## Pt2S2SeTe (P2/m), neutral S-on-Te antisite, 24-atom cell
HSE03 results
density of states within about 0.4 eV of the Fermi level: 0.064 states/eV per atom

## Pd4Au2Cu5 (C2/m), (100) face, 6.4 Å thin film
r²SCAN+SOC results
work function: 4.76 eV

## Nb12PtSn3 (Pmmm), neutral Nb vacancy (site 5 of 5), 32-atom cell, from the pure elements
r²SCAN results
defect formation energy: 2.25 eV

## Ti6InBi (Pm-3), neutral bismuth vacancy (VBi), supercell size: 32 atoms
GGA-PBEsol results
density of states within about 0.4 eV of the Fermi level: 1.544 states/eV per atom

## Co2FeSi (Fm-3m), As substituting for Fe, 1 in 8
r²SCAN results
lattice constant a: 5.617 Å
mean distance from the doped site to its 8 nearest neighbours: 2.426 Å
change in volume per atom: 0.935 %

## Pd9GaSn2 (P4/mmm), Zn substituting for Pd (site 4 of 4), 2.78% Zn
HSE results
density of states within about 0.4 eV of the Fermi level: 0.249 states/eV per atom

## ordered Cd0.4Zn0.6S0.2Se0.8 (C2), magnesium substitutional on zinc (MgZn) (next to 1 S and 3 Se), 1 of 9 replaced
r²SCAN results
lattice constant a: 12.96 Å
lattice constant b: 5.828 Å
lattice constant c: 9.132 Å
mean distance from the doped site to its 4 nearest neighbours: 2.531 Å
change in volume per atom: 0.994 %

## Zr3AlO (Cmcm)
r²SCAN results
computed band gap: 0.00 eV

## BaSrBiF2 (I4mm), (100) face, 8.2 Å thin film
HSE12s results
remark: doubtful
density of states within about 0.2 eV of the Fermi level: 0.249 states/eV per atom

## Y6As2SbBi3 (P-1)
r²SCAN results
density of states within about 0.4 eV of the Fermi level: 0.135 states/eV per atom

## Sc2FeSi2 (C2/m), (010) face, 3.9 Å thin film
r²SCAN results
mean distance to the nearest neighbour: 2.376 Å
distance between the film's outermost nuclei: 2.612 Å
shortest distance between two atoms: 2.225 Å

## RbK2MoSe4 (I-42m)
PBEsol+DMFT results
largest lasting moment of a d shell in the paramagnet: 0.859 μB
largest instantaneous moment of a d shell: 1.894 μB
mass enhancement of the quasiparticles: 1.584

## ZrPtGe (Pnma), (001) surface, 3.8 Å film
r²SCAN results
density of states within about 0.2 eV of the Fermi level: 0.856 states/eV per atom

## Hf3S5Te (R3)
r²SCAN+D3(BJ) results
mean electron mass: 0.59 electron masses

## MoRh3Zn2 (P4/mmm), (110) face, 8.0 Å thin film
optB88-vdW results
remark: doubtful: it includes the strain energy of another functional's geometry
surface energy: 2.29 J/m²

## PtAs (P-3m1), neutral platinum vacancy (VPt), 36-atom host supercell, As-rich regime
r²SCAN+SOC results
remark: doubtful: it includes the strain energy of another functional's geometry
defect formation energy: 1.80 eV

## Co2Pt3Ni4 (C2/m), (001) face, 11.1 Å thin film
r²SCAN results
net moment: 0.94 μB per atom

## Mg3Y3PdCuAl (P3), neutral palladium-on-magnesium antisite (PdMg), relative to the pure elements, supercell of 27 atoms
GGA-PBEsol results
defect formation energy: -0.78 eV

## TiCo2Al (P4/mmm)
r²SCAN results
lattice constant a: 4.102 Å
lattice constant c: 2.916 Å

## Ru2BiO6 (P-31m)
GGA-PBEsol results
density of states within about 0.2 eV of the Fermi level: 0.794 states/eV per atom
shear modulus (Hill average): 55.14 GPa
Young's modulus (Hill average): 146.1 GPa
elastic constant C11: 249.5 GPa
elastic constant C12: 137.2 GPa
elastic constant C13: 110.2 GPa

## Si (elemental silicon) (P21/m), (010) face, 3.8 Å layer with hydrogen surface passivation
DFT-LDA results
ionization potential: 5.70 eV

## Cs2Al2P2O9 (P-1), zinc substitutional on aluminum (ZnAl), 1 of 4 replaced
GGA-PBEsol results
computed widest gap near the Fermi level: 4.654 eV
computed gap between filled and empty levels: 0.017 eV

## PdAu2Al6 (Immm), (100) face, 8.5 Å thin film
r²SCAN results
mean distance to the nearest neighbour: 2.523 Å
distance between the film's outermost nuclei: 6.202 Å
shortest distance between two atoms: 2.502 Å

## Ge2Si9C (Cm), neutral germanium-on-silicon antisite (GeSi) (site 1 of 5), supercell size: 48 atoms
DFT-LDA results
computed widest gap near the Fermi level: 0.392 eV
computed gap between filled and empty levels: 0.392 eV

## delafossite AgAlO2 (R-3m), Ni substituting for Al, 25% Ni
LDA+U results
net spin moment of the cell: 1 μB
largest spin moment on one atom: 1.136 μB

## Sc4IrCo2 (R-3m), (10-11) surface, 11.2 Å film
HSE results
density of states within about 0.2 eV of the Fermi level: 0.577 states/eV per atom

## Ga4BP4Sb (R3m), (11-20) face, 5.7 Å thin film
DFT-LDA results
work function: 4.85 eV

## Hf9TaNb2O3 (P-3m1)
SevenNet-l3i5 (machine-learned potential) results
energy of formation: -0.82 eV per atom

## PdTl2Cl6 (Fm-3m), (111) face, 11.2 Å thin film
MGGAC results
ionization potential: 7.49 eV

## TiIr2Ga (P4/mmm), aluminum substitutional on gallium (AlGa), 1 of 8 replaced
GGA-PBEsol results
substitution energy: -0.79 eV

## Hf2SnS2Se4 (Cm)
r²SCAN+D3(BJ) results
computed band gap: 0.69 eV

## SrSiV2O8 (P-3), neutral copper in an interstitial position (Cu(i)), relative to the pure elements, supercell of 36 atoms
r²SCAN+D3(BJ) results
defect formation energy: 1.87 eV